1. monoclinic MoTiSSe3 (Pm), on the lattice of HfTiSSe3: vdW-DF2 net magnetization 0.2 Bohr magnetons per atom
2. B2 CoFe (Pm-3m), +4.5% biaxial strain in the (110) plane: r2SCAN meta-GGA net magnetization 2.4 Bohr magnetons per atom; vs experiment: unstrained CoFe (Pm-3m): saturation moment per atom = 2.5 μB (0 K)
3. MnFe2Co3 (C2/m): r2SCAN meta-GGA net magnetization 2.4 Bohr magnetons per atom
4. hexagonal MnTe (P63/mmc): GGA-PBEsol net magnetization 0.0 Bohr magnetons per atom
5. rhombohedral NdMgPO (R-3m): HLE16 net magnetization 0.8 Bohr magnetons per atom
6. tetragonal Cr3Pt5 (P4/mmm), on the lattice of V3Pt5: r²SCAN+rVV10 net magnetization 1.1 Bohr magnetons per atom
7. hexagonal CaAu3Ni2 (P6/mmm): vdW-DF-cx net magnetization 0.0 Bohr magnetons per atom
8. Cu2Zn2F7 (C2/m): HSE06 hybrid DFT net magnetization 0.1 Bohr magnetons per atom
9. orthorhombic CrFe2Si3 (Cmmm): DFT-LDA (remark: doubtful: it relaxed to a cell whose proportions differ from the given one's by over 8%) net magnetization 0.0 Bohr magnetons per atom
10. trigonal CrSCl (P3m1), at 4 GPa: HSE06 hybrid DFT net magnetization 1.0 Bohr magnetons per atom
11. monoclinic H4CuO2F2 (C2/m): MS-PBEl net magnetization 0.1 Bohr magnetons per atom
12. trigonal Mn5HgS4Se2 (P3m1), on the lattice of Cd5HgS4Se2: HSE06 hybrid DFT net magnetization 2.1 Bohr magnetons per atom
13. MoCrPt6 (P4/mmm): DFT-LDA net magnetization 0.5 Bohr magnetons per atom
14. hexagonal Hf2FeCo3 (P63/mmc): DFT-LDA net magnetization 0.1 Bohr magnetons per atom
15. tetragonal Cs2MnCl4 (I4/mmm): DFT-LDA (remark: not the ground state) net magnetization 0.7 Bohr magnetons per atom
16. CrCu7 (Fm-3m): HSE06 hybrid DFT net magnetization 0.6 Bohr magnetons per atom
17. tetragonal Ni5Co2Sn (I4/mmm): PBEsol+SOC net magnetization 0.6 Bohr magnetons per atom
18. tetragonal Sr2Cr3As2O2 (I4/mmm), spins ferromagnetic: MS1 net magnetization 1.0 Bohr magnetons per atom
19. rhombohedral MgFeSn2O6 (R3): GGA-PBEsol net magnetization 0.4 Bohr magnetons per atom
20. NiO (Fm-3m), spins alternating (111) planes: GGA-PBEsol net magnetization 0.0 Bohr magnetons per atom
21. trigonal Co3Pd2Ge3 (P3m1): HSE12s net magnetization 0.8 Bohr magnetons per atom
22. Sr3RuFe2Se9 (P-3m1): SCAN+rVV10 net magnetization 0.7 Bohr magnetons per atom
23. C8H28F10N4O2Ti2 (P21/c), at 2.5 GPa: HSE06 hybrid DFT (remark: not the ground state) net magnetization 0.0 Bohr magnetons per atom
24. cubic SmIr3B (Pm-3m), +0.75% biaxial strain in the (001) plane: TM net magnetization 1.0 Bohr magnetons per atom
25. hexagonal TiFeSb (P63mc): r2SCAN meta-GGA (remark: doubtful) net magnetization 0.4 Bohr magnetons per atom
26. tetragonal TiFe2Zn (P4/mmm): r²SCAN+rVV10 (remark: doubtful) net magnetization 0.8 Bohr magnetons per atom
27. cubic MnIrCuZn (F-43m): v2-sregTM (remark: not the ground state) net magnetization 1.0 Bohr magnetons per atom
28. orthorhombic BaEr2NiO5 (Immm): GGA-PBEsol net magnetization 0.8 Bohr magnetons per atom
29. orthorhombic IrNi5CuAu (Immm): r2SCAN meta-GGA (remark: doubtful) net magnetization 0.5 Bohr magnetons per atom
30. CrGeO4 (P-421m), on the lattice of MoGeO4: TASK net magnetization 0.3 Bohr magnetons per atom
31. orthorhombic MoCo5 (Cmmm), on the lattice of FeCo5: DFT-LDA net magnetization 0.5 Bohr magnetons per atom
32. rhombohedral CoRhAl6 (R3m): GGA-PBEsol net magnetization 0.2 Bohr magnetons per atom